[r2SCAN meta-GGA] LiMg6InO8 (Fm-3m): theoretical density = 4.24 g/cm3, energy of cohesion = 5.00 eV/atom
[r2SCAN meta-GGA] LaMg2PN4 (No. 121): theoretical density = 4.65 g/cm3, E_hull (compound itself excluded from the hull) = 21 meV atom⁻¹, energy of cohesion = 4.94 eV/atom